Simulation summary

HgIn8 (#139); r²SCAN; density of states at the Fermi level with spin-orbit coupling: 0.42 per eV per atom
HfZr2Pd4P4 (Pm); r²SCAN; density of states at the Fermi level with spin-orbit coupling: 0.10 per eV per atom
PtRh3Te8 (#12); r2SCAN+rVV10; density of states at the Fermi level with spin-orbit coupling: 0.39 per eV per atom
Pd20Sb7 (#148); r²SCAN; density of states at the Fermi level with spin-orbit coupling: 0.35 per eV per atom
Sr3Pd2Au2Ge4 (#71); r²SCAN; density of states at the Fermi level with spin-orbit coupling: 0.53 per eV per atom
Nb4MoSn2Si (#140); r²SCAN; density of states at the Fermi level with spin-orbit coupling: 0.64 per eV per atom
Sc2TiPt3 (Immm); r²SCAN; density of states at the Fermi level with spin-orbit coupling: 0.38 per eV per atom; cohesive energy with SOC: 5.90 eV per atom
MnPtGa (P-62m); r²SCAN; density of states at the Fermi level with spin-orbit coupling: 0.33 per eV per atom
Hf2CoSi2 (#12); r²SCAN; density of states at the Fermi level with spin-orbit coupling: 0.34 per eV per atom; cohesive energy with SOC: 6.04 eV per atom
Sc3Zr3FeTe2 (#189); r²SCAN; density of states at the Fermi level with spin-orbit coupling: 0.72 per eV per atom
CaLa2Ni3Pt6 (R-3m); r²SCAN; density of states at the Fermi level with spin-orbit coupling: 0.51 per eV per atom; cohesive energy with SOC: 5.30 eV per atom
Mg6IrZn12 (#148); r²SCAN; density of states at the Fermi level with spin-orbit coupling: 0.29 per eV per atom; cohesive energy with SOC: 1.94 eV per atom